Simulation summary

Task: estimate the ωB97X-D3(BJ) result for the reactant-side complex (gas-phase ligand exchange, RhCl(PF3)2 + Si2H6 → RhH(PF3)2 + SiH3SiH2Cl) (in the singlet electronic state).
Answer: silicon–chlorine distance for the bond that the reaction forms 3.28 angstrom and Si-Cl MBO (bond formed on reaction) 0.04

Task: estimate the ωB97X-D3(BJ) result for gaseous SiCl(OSiH3) (name: chloro(siloxo)silicon).
Answer: center-to-ligand Si-Cl separation 2.108 angstrom, center-to-ligand Si-O separation 1.629 angstrom and Cl-Si-O angle (at the central atom) 101 degrees

Q: What does ωB97X-D3(BJ) give for the gas-phase reaction SiCl3(CH2CH2CH3) + Si(OSiH3)3 → SiCl2(CH2CH2CH3) + SiCl(OSiH3)3 (second reactant: a molecular model of an E′ centre, which is a threefold Si with an unpaired electron; surface modeled: silica)?
A: The d(Si–Cl) of the new bond in the second product is 2.06 angstrom, the MBO(Si–Cl) for the new bond in the second product is 1.12 and the partial atomic charge (Hirshfeld) of the reaction-center Si in product 2 is 0.57 e.

Task: estimate the ωB97X-D3(BJ) result for the transition state of the gas-phase ligand exchange RhCl(PF3)2 + SiH2Cl2 → RhH(PF3)2 + SiHCl3 (singlet path, step 1 of 2).
Answer: silicon–chlorine distance for the bond that the reaction forms 3.01 angstrom and Si-Cl MBO (bond formed on reaction) 0.13

Q: What does ωB97X-D3(BJ) give for the gas-phase oxidative addition Ru(dmbd)(CO)2 + SiH2Cl2 → Ru(SiH2Cl)(dmbd)Cl(CO)2 (dmbd: 2,3-dimethylbutadiene)?
A: The separation in the product of the silicon and chlorine atoms whose bond was cleaved is 2.82 angstrom, the Mayer bond index for the cleaved Si-Cl bond in the product is 0.12, the length of the newly formed Ru–Si bond in the product is 2.36 angstrom, the product Mayer bond order for the newly created Ru–Si bond is 0.84, the length of the newly formed Ru–Cl bond in the product is 2.44 angstrom and the product Mayer bond order for the newly created Ru–Cl bond is 0.80.

Q: What does ωB97X-D3(BJ) give for the transition state of the gas-phase ligand metathesis of SiCl4 with SiH(CH3)3 yielding SiHCl3 and SiCl(CH3)3 (reaction path with 2S+1 = 1)?
A: The r(Si–Cl) for the bond being broken is 2.36 angstrom, the Mayer bond order of the breaking Si–Cl bond is 0.65, the r(Si–H) for the bond being broken is 1.78 angstrom, the Mayer bond order of the breaking Si–H bond is 0.32, the length of the developing silicon–hydrogen bond is 1.52 angstrom and the Mayer bond order of the incipient Si···H bond is 0.61.

Task: estimate the ωB97X-D3(BJ) result for the transition state of the gas-phase ligand exchange ZrCl4 + SiH3N(CH3)2 → Zr(N(CH3)2)Cl3 + SiH3Cl (reaction path with 2S+1 = 1).
Answer: length of the developing silicon–chlorine bond 2.16 angstrom and Mayer bond order of the incipient Si···Cl bond 0.84

Task: estimate the ωB97X-D3(BJ) result for gaseous SiCl(OMe)2⁺ (singlet, cation of: chlorodimethoxosilicon).
Answer: silicon–chlorine distance 1.953 angstrom, center-to-ligand Si-O separation 1.558 angstrom, smallest angle between Si–Cl and Si–O bonds at the same Si atom 118 °, largest angle subtended at Si by Cl and O 122 ° and bond angle ∠(O–Si–O) 121 °

Task: estimate the ωB97X-D3(BJ) result for the first-order saddle point on the gas-phase potential energy surface for SiCl3(CH2CH2CH3) + Si(CH3)(OSiH3)3 → SiCl2(CH3)(CH2CH2CH3) + SiCl(OSiH3)3 (singlet path; second reactant: a molecular model of a methyl; surface modeled: a low-k organosilicate).
Answer: length of the developing silicon–chlorine bond 2.60 angstrom and Mayer bond order of the incipient Si···Cl bond 0.43

Task: estimate the ωB97X-D3(BJ) result for gaseous SiCl2(SMe)⁻ (singlet, anion of: dichloro(methanethiolato)silicon).
Answer: center-to-ligand Si-Cl separation 2.204 angstrom, silicon–sulfur distance 2.207 angstrom, bond angle ∠(Cl–Si–Cl) 96 ° and Cl–Si–S angle 98 °

Q: What does ωB97X-D3(BJ) give for the first-order saddle point along the gas-phase silylation pathway from RhCl(CO)2 + Si2Cl6 to Rh(SiCl3)(CO)2 + SiCl4 (singlet pathway, elementary step 1 of 2)?
A: The silicon–chlorine distance for the bond that the reaction forms is 3.35 angstrom and the Si-Cl MBO (bond formed on reaction) is 0.00.

Q: What does ωB97X-D3(BJ) give for the gas-phase abstraction SiH2Cl2 + SiH3 → SiH2Cl + SiH3Cl?
A: The d(Si–Cl) of the new bond in the second product is 2.05 angstrom, the MBO(Si–Cl) for the new bond in the second product is 1.13 and the net charge on Si in the second product from Hirshfeld population analysis is 0.34 e.

Task: estimate the ωB97X-D3(BJ) result for the gas-phase encounter complex of HCl and SiH(NH2)3 leading to H2 and SiCl(NH2)3 (singlet; second reactant: a molecular model of a hydride on nitride; surface modeled: silicon nitride).
Answer: silicon–chlorine distance for the bond that the reaction forms 3.87 angstrom and Si-Cl MBO (bond formed on reaction) 0.03

Q: What does ωB97X-D3(BJ) give for the gas-phase reaction SiCl(CH3)3 + SiH3NHSiH3 → Si(CH3)3(N(SiH3)2) + HCl (second reactant: a molecular model of an imide bridge; surface modeled: silicon nitride)?
A: The length of the reacting Si–Cl bond in the first reactant is 2.08 angstrom, the Mayer bond order (MBO) of the reactive Si–Cl bond in the first reactant is 1.09, the Si partial charge in the first reactant (Hirshfeld scheme) is 0.39 e, the d(H–N) of the reacting bond in the second reactant is 1.01 angstrom and the Mayer bond index for the H-N bond that reacts in the second reactant is 0.91.

Q: What does ωB97X-D3(BJ) give for the transition state of the gas-phase reaction HfCpCl3 + SiF(OSiH3)3 → HfCpCl2F + SiCl(OSiH3)3 (singlet path; second reactant: a molecular model of a fluoride; surface modeled: silica) (remark: another of the model's groups binds in the highest saddle, which may lie too low)?
A: The length of the developing silicon–chlorine bond is 2.35 angstrom and the Mayer bond order of the incipient Si···Cl bond is 0.63.

Q: What does ωB97X-D3(BJ) give for the reactant complex of the gas-phase reaction HfCpCl3 + cyclo[OSiH2OSiH2] → Hf(OSiH2OSiH2Cl)CpCl2 (singlet; second reactant: a molecular model of a siloxane ring of two Si; surface modeled: silica)?
A: The silicon–chlorine distance for the bond that the reaction forms is 2.96 angstrom and the Si-Cl MBO (bond formed on reaction) is 0.18.

Q: What does ωB97X-V give for the gas-phase TS connecting the reactants WCl5 and cyclo[CH2SiH2CH2SiH2] with the product W(CH2SiH2CH2SiH2Cl)Cl4 (doublet path; second reactant: a molecular model of a carbosilane ring of two Si; surface modeled: a low-k organosilicate)?
A: The length of the developing silicon–chlorine bond is 2.90 angstrom and the Mayer bond order of the incipient Si···Cl bond is 0.16.

Task: estimate the B3LYP-D4/C-PCM result for the second intermediate in the aqueous cleavage of the Si-Cl bond of SiCl2(OH)-Cl by acid hydrolysis with H3O⁺ (3 further explicit waters, etchant at 1 mol/L, associative path; at this point: adduct).
Answer: interatomic distance r(Si-Cl) for the bond to the departing group 2.197 angstrom

Task: estimate the ωB97X-D3(BJ) result for the gas-phase transition structure for the formation of Si(CH3)3(OSi(OSiH3)3) and CH3Cl from SiCl(CH3)3 and Si(OCH3)(OSiH3)3 (singlet path, step 2 of 2; second reactant: a molecular model of a methoxy group; surface modeled: silica).
Answer: r_Si–Cl (bond cleaved in the reaction) 3.94 angstrom, Mayer bond order of the reaction's scissile Si–Cl bond 0.00, r_C–O (bond cleaved in the reaction) 2.09 angstrom, Mayer bond order of the reaction's scissile C–O bond 0.25, silicon–oxygen distance for the bond that the reaction forms 1.70 angstrom and Si-O MBO (bond formed on reaction) 0.86

Q: What does ωB97X-D3(BJ) give for the transition state of the gas-phase reaction SiCl(CH3)3 + cyclo[NHSiH2NHSiH2] → Si(CH3)3(cyclo[NSiH2NHSiH2]) + HCl (singlet path; second reactant: a molecular model of a silazane ring of two Si; surface modeled: silicon nitride)?
A: The r(Si–Cl) for the bond being broken is 2.39 angstrom, the Mayer bond order of the breaking Si–Cl bond is 0.69, the r(H–N) for the bond being broken is 1.02 angstrom, the Mayer bond order of the breaking H–N bond is 0.85, the length of the developing silicon–nitrogen bond is 2.02 angstrom and the Mayer bond order of the incipient Si···N bond is 0.63.

Q: What does ωB97X-D3(BJ) give for the reactant-side complex (gas-phase ligand exchange, IrCl3 + Si2H6 → IrHCl2 + SiH3SiH2Cl) (total spin 1)?
A: The silicon–chlorine distance for the bond that the reaction forms is 3.28 angstrom and the Si-Cl MBO (bond formed on reaction) is 0.05.

Task: estimate the ωB97X-D3(BJ) result for gaseous SiCl3(dmae) (name: trichloro(2-dimethylaminoethoxy)silane).
Answer: center-to-ligand Si-Cl separation 2.034 angstrom, silicon–oxygen distance 1.609 angstrom, silicon–nitrogen distance 3.119 angstrom, smallest chlorine–silicon–chlorine angle 105 °, largest ∠Cl–Si–Cl 110 ° and smallest angle between Si–Cl and Si–N bonds at the same Si atom 77 °

Task: estimate the ωB97X-D3(BJ) result for gaseous SiCl2(CO)⁺ (doublet, cation of: carbonyldichlorosilicon).
Answer: center-to-ligand Si-Cl separation 1.983 angstrom, silicon–carbon distance 2.039 angstrom, C–Si–Cl angle 101 ° and bond angle ∠(Cl–Si–Cl) 119 °

Task: estimate the ωB97X-D3(BJ) result for the transition state of the gas-phase ligand metathesis of SiCl4 with SiH4 yielding SiHCl3 and SiH3Cl (reaction path with 2S+1 = 1).
Answer: r(Si–Cl) for the bond being broken 2.19 angstrom, Mayer bond order of the breaking Si–Cl bond 0.81, r(Si–H) for the bond being broken 1.66 angstrom, Mayer bond order of the breaking Si–H bond 0.45, length of the developing silicon–hydrogen bond 1.63 angstrom and Mayer bond order of the incipient Si···H bond 0.49